We ran rev-vdW-DF2 on adsorbed Al(CH3CH(CH2)CH3)(CH2CHCH2) on the Al-terminated (10-11) facet of Ni2Al3 and found that its nearest-neighbor distance from adsorbate Al to surface Al is 2.60 Å, its d_min(C–Al), adsorbate C to surface Al is 2.04 Å, its longest intra-adsorbate Al-C bond length is 2.28 Å and its d_max(C-C) within the adsorbate is 1.55 Å.
When AlH2(CH2CHCH2) surface species on a NiAl(100) slab with aluminum termination is calculated with rev-vdW-DF2 (remark: some starts fell apart, so it may be short-lived), the nearest-neighbor distance from adsorbate Al to surface Al is 2.62 Å, the d_min(C–Al), adsorbate C to surface Al is 2.04 Å, the d_min(H–Al), adsorbate H to surface Al is 1.70 Å, the longest intra-adsorbate Al-C bond length is 2.52 Å, the d_max(C-C) within the adsorbate is 1.55 Å and the longest intra-adsorbate Al-H bond length is 1.83 Å.